First-principles data

W3Te4 (#148) / PBEsol / energy of formation -0.04 eV per atom
RhIrBaP2 (#119) / MACE-MPA-0 (machine-learned potential) / energy of formation -0.91 eV per atom
ZnCu2SiSSe3 (#8) / r²SCAN / energy of formation -0.53 eV per atom
indium orthotantalate (InTaO4) (#12) / SevenNet-l3i5 (machine-learned potential) / energy of formation -2.33 eV per atom
CoIr2Ru (#119) / HSE06 (remark: doubtful: a missing or small moment may come from starting with too little spin, or none) / energy of formation 0.27 eV per atom
BaMgAl2Si (Imm2) / optB88-vdW (remark: doubtful: it includes the strain energy of another functional's geometry) / energy of formation -0.32 eV per atom
Zn2Au2CaSr (#164) / r2SCAN+SOC (remark: doubtful: it includes the strain energy of another functional's geometry) / energy of formation -0.65 eV per atom
In2Ga4Te3S3 (Cm) / r2SCAN+D3(BJ) / energy of formation -0.56 eV per atom